A Ga atom (bonded to 4 O at 1.84 to 1.90 Å) (the higher in coupling of 2 such) in non-crystalline InGaZnO4 (pristine, quenched model 3) was studied in LAK on r2SCAN geometries (remark: such values missed their lab check; a learned potential made the glass), where its ⁷¹Ga C_Q equals 14.9 MHz.